At the r2SCAN+D4 level, the rubidium potassium sodium sulfide RbK3Na4S4 (#107) ([100]–[001] shear strain: +3.6%) shows an average high-frequency dielectric constant of 3.263 and a direction-averaged n(0) of 1.806.

At the DFT (PBEsol) level, the sodium lithium niobium oxide NaLiNb2O4 (#164) (SL with (m, n) = (1, 1)) shows an average high-frequency dielectric constant of 8.254, an average lattice thermal conductivity at 300 K of 21.75 W/mK, a κ_L (⊥ c, 300 K) of 30.15 W/mK, a c-axis lattice thermal conductivity at 300 K of 4.943 W/mK, an isotopically pure lattice thermal conductivity κ_pure at 300 K, averaged over x, y and z of 21.92 W/mK and a direction-averaged n(0) of 2.873.

According to DFT (r2SCAN), Rb2K2Sr3CaBi4 (#42) (remark: doubtful) has an average high-frequency dielectric constant of 6.111 and a direction-averaged n(0) of 2.472.

At the DFT (PBEsol) level, Sr2SbSnAs (P21/m) (remark: doubtful) shows an average high-frequency dielectric constant of 11.99, an average lattice thermal conductivity at 300 K of 1.403 W/mK, an isotopically pure lattice thermal conductivity κ_pure at 300 K, averaged over x, y and z of 1.406 W/mK and a direction-averaged n(0) of 3.463.

According to DFT (PBEsol), Be2Si2P3As (#5) (remark: doubtful) has an average high-frequency dielectric constant of 10.05 and a direction-averaged n(0) of 3.170.

According to DFT (PBEsol), Ra3Sr3S2O4 (P-1) has an average high-frequency dielectric constant of 4.594 and a direction-averaged n(0) of 2.143.

According to DFT (PBEsol), ScIn2N3 (P-3m1) (remark: doubtful) has an average high-frequency dielectric constant of 9.583 and a direction-averaged n(0) of 3.096.

According to DFT (PBEsol), AgBC4P2N2 (#35) has an average high-frequency dielectric constant of 3.242 and a direction-averaged n(0) of 1.801.

At the DFT (PBEsol) level, the calcium indium gallium telluride Ca2In3GaTe8 (#6) (remark: doubtful) shows an average high-frequency dielectric constant of 11.50 and a direction-averaged n(0) of 3.391.

According to DFT (r2SCAN), K2ZrCl2I4 (#12) has an average high-frequency dielectric constant of 3.639 and a direction-averaged n(0) of 1.908.

According to DFT (PBEsol), the cesium lead gallium chloride CsPbGaCl6 (#149) (using the CsPbInCl6 cell parameters) has an average high-frequency dielectric constant of 2.886, a direction-averaged n(0) of 1.699 and an optical birefringence (extraordinary minus ordinary) of -0.194.

According to DFT (PBEsol), GaAl4P4N (P1) has an average high-frequency dielectric constant of 8.829 and a direction-averaged n(0) of 2.971.

At the r2SCAN+D3(BJ)-ATM level, hexagonal yttrium indium oxide (#185) shows an average high-frequency dielectric constant of 4.053, a direction-averaged n(0) of 2.013 and an optical birefringence (extraordinary minus ordinary) of 0.028.

According to HLE16, titanite-type CaAlTaO5 has an average high-frequency dielectric constant of 3.620 and a direction-averaged n(0) of 1.903.

According to DFT (PBEsol), LaCN2F (#63) has an average high-frequency dielectric constant of 4.435 and a direction-averaged n(0) of 2.106.

At the DFT (PBEsol) level, MgZn3Te3Se (#38) (remark: doubtful) shows an average high-frequency dielectric constant of 8.150 and a direction-averaged n(0) of 2.855.

At the DFT (r2SCAN) level, the potassium silver platinum fluoride KAgPtF6 (#149) shows an average high-frequency dielectric constant of 2.346, a direction-averaged n(0) of 1.532 and an optical birefringence (extraordinary minus ordinary) of -0.137.

At the DFT (r2SCAN) level, Na3In3Se4S2 (#12) shows an average high-frequency dielectric constant of 6.122 and a direction-averaged n(0) of 2.474.

According to DFT (PBEsol), KNaSbH (#156) has an average high-frequency dielectric constant of 6.281 and a direction-averaged n(0) of 2.506.

According to DFT (PBEsol), AgBSeS (Cc) has an average high-frequency dielectric constant of 6.914 and a direction-averaged n(0) of 2.629.

According to DFT (LDA), zinc metagermanate (#38) has an average high-frequency dielectric constant of 3.380 and a direction-averaged n(0) of 1.838.

According to r2SCAN+D3(BJ), the sodium palladium selenide Na2PdSe2 (#36) has an average high-frequency dielectric constant of 7.274 and a direction-averaged n(0) of 2.697.

At the DFT (PBEsol) level, Ag3TeSe3Br (#160) (remark: doubtful) shows an average high-frequency dielectric constant of 9.120 and a direction-averaged n(0) of 3.020.

According to DFT (r2SCAN), Rb4K2OTe2 (#139) has an average high-frequency dielectric constant of 3.839 and a direction-averaged n(0) of 1.959.